DFT results

Crystal	System	Method	Remark	Scatter (1σ) of the core-level O 1s binding-energy shift (over 26 sites) [eV]
amorphous phase of InGaZnO4 (3 K/ps quench)	hydroxyl's O at interstitial H (charge +1)	HSE06 ΔSCF on r²SCAN geometries	a learned potential made the glass; some sites include a lasting rearrangement of the glass	0.29